B1 C3 Co4 Er4 in Fmmm / PBEsol / formation energy -0.19 eV/atom